First-principles data

r2SCAN gives monoclinic TaSrN<sub>2</sub> (space group P2<sub>1</sub>/m, No. 11) an energy above competing phases of 120 meV/atom and a states at Fermi level of 0.27 per eV per atom.
PBE gives trigonal Cu<sub>2</sub>Li<sub>3</sub>Na<sub>2</sub>Ge<sub>2</sub> (space group P-3m1, No. 164) a net moment of 0.00 μB per atom.